Computed values

We ran HSE06 hybrid DFT on Mg_{Al}–Zn_{Al} in aluminum nitride (charge -1, spin 1/2, about Cs symmetry, nucleus: N with 4 Al at 1.88 to 1.90 Å, 2.95 Å from the atom with the most spin, mean of 2 alike) (remark: the sign means little, as η is near 1) and found that its ¹⁴N quadrupole coupling constant e²qQ/h is 0.10 MHz and its electric field gradient asymmetry parameter is 0.92.